Simulation summary

| Crystal | Space group | Case | Functional | Remark | Result |
|---|---|---|---|---|---|
| clean tungsten (110) surface | - | (1,3-cyclohexadiene)(p-cymene)ruthenium adsorbed, slab cell with a surface area of 1.13 nm² | transition-state theory on r²SCAN+rVV10 | crowded by its periodic images; the adsorbed molecule has a nearly broken bond | kB T² d ln k_des/dT for molecular desorption at 250 °C 4.93 eV; log10(A_des / s⁻¹) for molecular desorption at 250 °C 20.2; common logarithm of k_des in s⁻¹ for the molecularly adsorbed species leaving intact at 150 °C -38.5; common logarithm of k_des in s⁻¹ for the molecularly adsorbed species leaving intact at 250 °C -27.2; common logarithm of k_des in s⁻¹ for the molecularly adsorbed species leaving intact at 350 °C -19.6; common logarithm of k_des in s⁻¹ for the molecularly adsorbed species leaving intact at 450 °C -14.2 |
| amorphous ternary oxide containing gallium and zinc in a mole ratio of 1 to 1 | - | O atom (neighbours Ga at 1.86 Å (which has 3 O), Ga at 1.88 Å (4 O), Zn at 1.95 Å (4 O); 3.01 Å from the defect) at an O vacancy (charge +1; the missing O was bonded to 1 Ga and 2 Zn; nearest metals Ga at 1.6 Å, Zn at 1.8 Å, Zn at 2.3 Å, Ga at 3.1 Å and Ga at 3.5 Å) | HSE06 on r²SCAN geometries | a learned potential made the glass; this form is never the stable one in HSE06 | s-orbital spin population in the atom's PAW sphere 0.005 electrons; p-orbital spin population in the atom's PAW sphere 0.087 electrons |
| hydroxyl-covered (0001) face of alpha-Al₂O₃ bearing 15.3 bridged OH groups per square nanometre | - | C atom (bonded to 3 H and B; one of 3 alike) of intact adsorbed BMe3, coverage = 0.73/nm2 | HSE06 ΔSCF on r²SCAN+rVV10 geometries | its lab check passed, but had no case like this | C 1s binding energy (referenced to the vacuum level of the adsorbate-free surface, calibrated to one measured line) 287.90 eV |
| pseudomorphic V/Ta(100) | - | 2 atomic layers thick | r²SCAN+rVV10 | - | surface work function 3.80 eV; nearest-neighbor distance from the first layer to substrate Ta 2.79 angstrom; mean Bader charge per first-layer atom 0.18 e; top-layer spin magnetic moment per atom (Hirshfeld, absolute value) 2.11 μB; top-layer εd relative to EF 1.00 eV |
| [Cu(H₂O)₄]⁺(aq) + C₇H₆N₂(aq) ⇌ [Cu(C₇H₆N₂)(H₂O)₂]⁺(aq) + 2 H₂O | - | ligand, in any protonation state: benzimidazole | PBE0-D3(BJ)/SMD//B3LYP-D4 with 12 explicit outer waters | the same calculation in ωB97M-V/SMD missed its lab check; the method's mean absolute error on like measurements is 2.2 log units | log10 of the stability constant at 25 °C 5.9 |
| decomposition of chemisorbed or physisorbed SiHI to surface-bound SiI and H on Ni/Si-terminated NiSi(111) | - | - | harmonic transition-state theory on rev-vdW-DF2 | this method missed its lab check on barriers; the saddle has no imaginary mode on a rigid slab | log10(kf/s⁻¹) at 200 °C 7.7; log10(kf/s⁻¹) at 300 °C 8.5; log10(kf/s⁻¹) at 400 °C 9.1; log10 kb (s⁻¹ per site, unit coverages) at 300 °C 1.2 |
| saturated AlN(101̄0) with one Al–NH₂ bond per topmost Al and one N–H bond per topmost N | - | band of the antisymmetric Al-N stretch of NH bonded to three Al (mixed with the skeletal bend at NH bonded to three Al; one mode per cell) at the reacting site after the step N-H* + Hf(NEtMe)4 → N-Hf(NEtMe)3* + HNEtMe, A_cell = 0.9 nm² | r²SCAN+rVV10 | not checked against measurements; noisy force constants; the product may have lower forms | IR intensity per cell with the field normal to the surface 5.1 km/mol |
| OSG (SiCOH) with one methyl group per three Si atoms (modeled as Si₃₀C₁₀O₅₅H₃₀) | - | one Ne atom, lowest-energy site in one cell, centered 2.57 Å from the nearest atom of the pristine glass, shortest contact Ne–H 2.65 Å | rev-vdW-DF2 on r²SCAN+rVV10 geometries | not checked against measurements; the glass is a bond-switching model | solution energy (relative to the free gas, negative if bound) -0.06 eV |
| O dangling bond (backed by one Si) near the interface of SiO2 on Si0.75Ge0.25(001) strained to Si | - | 5.3 Å into the amorphous SiO2 from interface 1, total charge 0, reaction: O-H + H′2 → O-H′ + HH′ | HSE06 | one path at one site in one model; the reactants have a lower arrangement; the products have a lower arrangement; this method missed its lab check | energy of reaction (final minus initial state) -0.09 eV |
| gaseous PtO3 | - | name: platinum trioxide | CCSD(T)//ωB97X-D3(BJ) | not checked against measurements | vertical IP 11.23 eV; vertical electron affinity 2.86 eV; adiabatic electron affinity 3.18 eV; negative-ion vertical detachment energy 3.21 eV |
| bcc Mo(110) / one sheet of graphene / bcc Mo(110) junction | - | layers from the bottom up, 6:8:6 surface unit cells, at most 2.3% strain, close-packed rows turned 7° then 7° layer by layer, zigzag rows for the sheet | r²SCAN+rVV10 | the same calculation in r2SCAN missed its lab check; an idealized interface; a layer is distorted or partly rebuilt | work of adhesion (between the graphene and the upper Mo) 1.46 J/m² |
| the gas-phase reaction SiH(CH3)3 → Si(CH3)2 + CH4 | - | - | transition-state theory on ωB97M(2)//PBE0-D3(BJ) with Lindemann falloff | the same calculation in ωB97M-V missed its lab check on main-group rates | log10 k(T, p) in s⁻¹ for T = 300 °C, p = 100 Pa, bath gas N₂ -15.8 |
| Ta | Im-3m | step along [1-10] on the (110) surface, unreconstructed, one layer high, from the vicinal (7 7 -2) surface with terraces 11.5 Å wide | PBEsol | - | E_step(unrelaxed) − E_step(relaxed) per step period 376 meV; number of missing neighbors within 3.41 Å per step period, in excess of those of the terraces 4; periodicity L along the step direction 4.64 angstrom; ledge height 2.32 angstrom |
| interstitial H at the coincidence interface of tetragonal MoSi2(110) with β-Si3N4(0001) | - | one solute atom per 0.53 nm², matched at 3:1 surface cells, rotated by 29.9°, Si3N4 strained by 3.1% and 2.8% | RPBE | not checked against measurements; an idealized interface, with no sites tried inside the Si3N4 | minimum segregation energy over all sites, referenced to an interstitial site in bulk MoSi₂ (negative = attractive) -1.49 eV |
| short-circuited RuO₂(101)/GaN(0001)/RuO₂(101) capacitor with a wurtzite film and O-terminated electrodes | - | monodomain film of 8 cation layers, rutile RuO₂ electrodes strained to the film lattice | LDA on r²SCAN+rVV10 geometries | not checked against measurements; the electrode is strained by up to 5.2%; an electrode reconstructed; an interface reacted | out-of-plane electric field Ez inside the film (negative if antiparallel to P) -4.0 MV/cm |
| cleavage of free BCl₂(AsH₃)⁺ into BCl(AsH₃) and Cl with the charge retained on the Cl fragment | - | - | ωB97M-V//ωB97X-D3(BJ) | not checked against measurements; a ligand is only loosely held, with no true bond | 0 K dissociation energy 10.84 eV |